Computed values

## wurtzite-structured Ga0.67Sc0.33N(0001) thin film with zirconium-terminated ZrB2(0001) top and bottom electrodes shorted together, 8 cation planes thick, ordered alloy with zigzag chains of the rarer cation, AlB2-type ZrB2 strained to fit the film, single domain, planes counted from the interface that the polarization points away from
r2SCAN+rVV10 results
remark: not checked against measurements; an interface reacted
mean QTAIM charge of the cations in cation plane 1: 1.58 e
mean QTAIM charge of the cations in cation plane 2: 1.68 e
mean QTAIM charge of the cations in cation plane 3: 1.69 e
mean QTAIM charge of the cations in cation plane 4: 1.70 e
mean QTAIM charge of the cations in cation plane 5: 1.69 e
mean QTAIM charge of the cations in cation plane 6: 1.69 e

## short-circuited metal-insulator-metal stack (metal: Al(111), insulator: wurtzite Al0.67Sc0.33N(0001)), 8 cation planes thick, ordered alloy with zigzag chains of the rarer cation, fcc Al strained to fit the film, abrupt single-domain model, polarized from bottom to top, with one N vacancy in the outermost layer at the top interface, one per 55 Å², neutral cell, planes counted from the interface that the polarization points away from
r2SCAN+rVV10 results
remark: not checked against measurements; an electrode reconstructed
mean QTAIM charge of the cations in cation plane 1: 2.22 e
mean QTAIM charge of the cations in cation plane 2: 2.23 e
mean QTAIM charge of the cations in cation plane 3: 2.22 e
mean QTAIM charge of the cations in cation plane 4: 2.23 e
mean QTAIM charge of the cations in cation plane 5: 2.23 e
mean QTAIM charge of the cations in cation plane 6: 2.23 e

## short-circuited metal-insulator-metal stack (metal: Mo(110), insulator: wurtzite Al0.67Sc0.33N(0001)), 8 cation planes thick, ordered alloy with zigzag chains of the rarer cation, bcc Mo strained to fit the film, single domain, with In in place of all the outermost cations at its top interface, polarized toward the top interface, planes counted from the interface that the polarization points away from
r2SCAN+rVV10 results
remark: not checked against measurements; an interface reacted
mean QTAIM charge of the cations in cation plane 1: 2.18 e
mean QTAIM charge of the cations in cation plane 2: 2.23 e
mean QTAIM charge of the cations in cation plane 3: 2.23 e
mean QTAIM charge of the cations in cation plane 4: 2.22 e
mean QTAIM charge of the cations in cation plane 5: 2.22 e
mean QTAIM charge of the cations in cation plane 6: 2.22 e